Computed values

Formula  Symmetry  Functional  Result
tetragonal Nb1 Pd9 Y2  P4/mmm, #123  DFT (r2SCAN)  density of states at the Fermi level 0.14 per eV per atom
orthorhombic Ir1 Sn2  Cmce, #64  DFT (r2SCAN)  avg. Bader vol. (Ir) 22.5 Å^3; avg. Bader vol. (Sn) 19.6 Å^3
triclinic At5 Co1 Gd4  P-1, #2  r2SCAN+rVV10  6p-projected electron count per At site in the occupied bands 5.2; occupied At 6p band center relative to the Fermi level -4.08 eV
orthorhombic As1 Co1 Y2  Amm2, #38  DFT (r2SCAN)  volume scaling exponent of the magnetic moment 0.93; bulk modulus (K) 81.4 GPa
cubic Ag1 F6 K2 Pd1  Fm-3m, #225  DFT (r2SCAN)  interband ε2 at 3 eV 1.2; interband ε2 at 5 eV 0.39
monoclinic Cl8 Cr3 Na2  C2/m, #12  hybrid DFT (HSE06)  calculated band gap Eg 3.28 eV
orthorhombic Pt4 Zr1  Imma, #74  DFT (r2SCAN)  C_abs/V of a small sphere in water (400–700 nm) 9.8 μm²/μm³; C_abs/V of a small sphere in water (700–1350 nm) 3.5 μm²/μm³
tetragonal ordered Mg₀.₅Zn₀.₅SiP₂  I-4, #82  DFT (r2SCAN)  pressure coefficient of the band gap dE_g/dP -28.2 meV/GPa; calculated volumetric deformation potential of the energy gap 2.42 eV; calculated slope of the minimum direct gap vs. ln(V/V0) 2.42 eV; bulk modulus (K) 85.9 GPa